HSE06 gives ScNbMoGa (P4mm) (+1% biaxial strain in the (110) plane, other dimensions held) a N(E) within ~0.2 eV of E_F of 0.505 states/eV per atom, a Fermi velocity averaged over the Fermi surface of 4.178 10⁵ m/s, an energy relative to the unstrained structure of 2.817 meV per atom and an average in-plane normal stress (+ tensile, − compressive) of 2.559 GPa.

r2SCAN+SOC predicts that Nb5VIn2 (I4/mmm) has a N(E) within ~0.2 eV of E_F of 0.556 states/eV per atom.

LDA (VWN) predicts that tetragonal Mo2CuAl (I4/mmm, No. 139) (lattice parameters set to V2CuAl values) has a N(E) within ~0.2 eV of E_F of 0.496 states/eV per atom and a Fermi velocity averaged over the Fermi surface of 5.595 10⁵ m/s.

LDA gives orthorhombic Mg4Sc4ZnNi (Cmmm, No. 65) a N(E) within ~0.2 eV of E_F of 0.879 states/eV per atom.

SCAN+rVV10 gives GeSiCSn (P3m1) a N(E) within ~0.2 eV of E_F of 0.039 states/eV per atom.

r2SCAN gives tetragonal TaIr2Cu (P4/mmm, No. 123) a N(E) within ~0.2 eV of E_F of 0.175 states/eV per atom, a Fermi velocity averaged over the Fermi surface of 6.006 10⁵ m/s, a direction-averaged Drude plasma frequency of 3.612 eV, a ħω_p,ab of 3.719 eV, a ħω_p,c of 3.390 eV and a direction-averaged ρλ of 26.57 10⁻¹⁶ Ω m².

r2SCAN predicts that rhombohedral Ta2PtAl3 (R-3m, No. 166) has a N(E) within ~0.2 eV of E_F of 0.401 states/eV per atom, a direction-averaged Drude plasma frequency of 3.997 eV, a ħω_p,ab of 3.883 eV, a ħω_p,c of 4.216 eV, a direction-averaged ρλ of 16.13 10⁻¹⁶ Ω m² and a ρλ perpendicular to the c-axis of 16.70 10⁻¹⁶ Ω m².

HSE06 gives Mn2FeGa (F-43m) (-3% biaxial strain in the (001) plane, other dimensions held) a N(E) within ~0.2 eV of E_F of 0.385 states/eV per atom, a spin polarisation of the electronic states near the Fermi level of -41.62 % and a largest local magnetic moment (spin contribution) of 4.261 μ_B.

SOGGA gives hexagonal LaAu2Zn3 (P6/mmm, No. 191) a N(E) within ~0.2 eV of E_F of 0.530 states/eV per atom.

PBEsol predicts that rhombohedral AgCuBr6 (R-3, No. 148) has a N(E) within ~0.2 eV of E_F of 0.968 states/eV per atom, a C11 of 24.57 GPa, a C12 of 12.34 GPa, a C13 of 19.98 GPa, a C33 of 34.15 GPa and a C44 of 3.72 GPa.

HSE06 gives Fe2Co (P-3m1) a N(E) within ~0.2 eV of E_F of 0.277 states/eV per atom, a spin polarisation of the electronic states near the Fermi level of -29.74 % and a largest local magnetic moment (spin contribution) of 3.162 μ_B.

LDA gives Ir2RhCu (I-4m2) (on the lattice of Ir2RhPt) a N(E) within ~0.2 eV of E_F of 1.081 states/eV per atom and a Fermi velocity averaged over the Fermi surface of 3.506 10⁵ m/s.

PBEsol gives tetragonal V8Ir (I4/mmm, No. 139) a N(E) within ~0.2 eV of E_F of 1.079 states/eV per atom, a G_H of 64.12 GPa, an isotropic Young's modulus in the Voigt–Reuss–Hill (VRH) scheme of 175.6 GPa, a C11 of 344.5 GPa, a C12 of 152.8 GPa and a C13 of 172.6 GPa.

r2SCAN predicts that quaternary Heusler MnCoNiSn (ε_biax = +1% in the (001) plane, all other strains zero) has a N(E) within ~0.2 eV of E_F of 0.221 states/eV per atom, a Fermi velocity averaged over the Fermi surface of 7.853 10⁵ m/s, a spin polarisation of the electronic states near the Fermi level of 41.31 %, a largest local magnetic moment (spin contribution) of 3.902 μ_B, an energy relative to the unstrained structure of 2.726 meV per atom and an average in-plane normal stress (+ tensile, − compressive) of 3.206 GPa.

r2SCAN predicts that trigonal Rh2Al2Sn (P-3m1, No. 164) (lattice parameters set to Rh2In2Sn values) has a N(E) within ~0.2 eV of E_F of 0.452 states/eV per atom.

PBEsol predicts that tetragonal SrZn2SnSi (I4mm, No. 107) has a N(E) within ~0.2 eV of E_F of 0.233 states/eV per atom, a direction-averaged Drude plasma frequency of 4.112 eV, a ħω_p,ab of 4.548 eV, a ħω_p,c of 3.055 eV, a direction-averaged ρλ of 24.44 10⁻¹⁶ Ω m² and a ρλ perpendicular to the c-axis of 20.76 10⁻¹⁶ Ω m².